Dissolved Sc in Ag (Fm-3m) was studied in RPBE on r2SCAN geometries (remark: the same calculation in r2SCAN missed its lab check on differences between solutes), where its equilibrium activation energy of diffusion by vacancies, from its most stable site equals 1.20 eV.
Within r2SCAN ΔSCF on r2SCAN+rVV10 geometries, a C atom (in a molecule with no bond to the surface; bonded to H and 2 C; one of 4 alike) of intact adsorbed benzotriazole on Ru(0001)-(1×1)-H with H in all fcc hollows (coverage 0.99 per nm²) (remark: not checked against measurements) is found to have an initial-state part of the C 1s shift (relative to C bonded to H and 2 C in gaseous benzotriazole, a mean over 4 such atoms, after adding the adsorbate-free surface's work function) of 0.37 eV.
One H2 molecule in amorphous LaAlO3 (at one cell's lowest site, centred 2.38 Å from the nearest atom of the undisturbed glass, closest contact H to O 2.18 Å) was studied in rev-vdW-DF2 on r2SCAN+rVV10 geometries (remark: not checked against measurements; a learned potential made the glass; a lower site may be missing), where its solution energy (from the free gas, negative if bound) equals 0.13 eV.
Within rev-vdW-DF2, the dissociation of Si₂H₆* into SiH₃SiH₂* and H* on the Si-terminated HfSi(210) surface (lattice parameters b < c < a) is found to have a net Bader charge on the adsorbate in the transition state of -1.18 e and a zero-point correction to the forward barrier of -0.11 eV.
Within CCSD(T)//ωB97X-D3(BJ), the gas-phase dissociative ionization e⁻ + MoCpCl2 → MoCl2 + Cp⁺ + 2 e⁻ (remark: not checked against measurements) is found to have a thermochemical threshold energy at 0 K of 12.34 eV.
Within r²SCAN, the Irᵢ defect in beta-Si₃N₄ (charge +3, atom: Si with 4 N at 1.69 to 1.80 Å, 2.8 Å from the defect) is found to have a Bader charge of Si (ground state) of 3.07 e and a change in the Bader charge of Si (from the perfect crystal) of -0.01 e.
An O atom (bonded to 3 In and 1 Zn; 3.98 Å from the defect) at an O vacancy (charge +2; the missing O was bonded to 4 In; nearest metals In at 2.1 Å, In at 2.2 Å, In at 2.5 Å, In at 2.7 Å and In at 3.0 Å) in amorphous InGaZnO_x (In/Ga/Zn molar ratio 10/1/1) was studied in LAK on r2SCAN geometries (remark: such values missed their lab check; a learned potential made the glass; includes a lasting rearrangement of the glass), where its quadrupole coupling C_Q of ¹⁷O equals 1.92 MHz.
Within rev-vdW-DF2, RuF₅* dissociation to RuF₄* + F* on the Ru/Si termination of CsCl-type RuSi(110), Cl-precovered at 6.2 nm⁻² (0.97 nm² cell) (remark: this method missed its lab check on clean surfaces' barriers; the surface itself rearranges; an adsorbed state may be short-lived; the saddle has no imaginary mode on a rigid slab; the search may have missed a lower arrangement of the layer) is found to have an activation barrier from the adsorbed reactant of 0.03 eV.
A Ga atom (bonded to 5 O; 3.01 Å from the defect) at an O vacancy holding two H (charge 0; as two H on metals; the missing O was bonded to 2 In and 1 Ga; nearest metals Ga at 1.7 Å, In at 2.2 Å, In at 2.2 Å, In at 3.6 Å and Ga at 3.7 Å) in amorphous In-Ga oxide (In:Ga = 1:1) was studied in r²SCAN (remark: not checked against measurements; a learned potential made the glass; with the core hole its sign may differ), where its initial-state Ga 1s binding-energy shift (relative to its element's mean in the defect-free film) equals 0.12 eV and its initial-state Ga 1s binding-energy shift (relative to the same atom without the defect) equals 0.01 eV.
Within GGA-PBEsol, a single Pd adatom on the Mo(211) surface (remark: the same calculation in r2SCAN+rVV10 missed its lab check on metal adatoms) is found to have an adsorption energy from the free atom (negative if bound) of -5.177 eV.
The Oᵢ-Cl_C complex in 4H-SiC (4H polytype, charge +1, Cs symmetry, atom: the defect's O, with 2 Si as neighbours) was studied in r²SCAN (remark: the structure may be metastable in r2SCAN; may depend on the cell's size and k-points), where its single-atom (Einstein) wavenumber (stiffest axis, with all other atoms held) equals 962 cm-1, its single-atom (Einstein) wavenumber (middle axis, with all other atoms held) equals 486 cm-1 and its single-atom (Einstein) wavenumber (softest axis, with all other atoms held) equals 313 cm-1.
The N_Ge-Bi_Ge complex in α-Ge (at the measured lattice, charge 0, C3v symmetry, local vibrational mode: the only one, 2-fold degenerate) was studied in r²SCAN, where its harmonic wavenumber equals 549 cm-1, its harmonic wavenumber (64-site cell, one k-point) equals 564 cm-1 and its harmonic wavenumber (¹⁵N in place of ¹⁴N at the defect's N) equals 532 cm-1.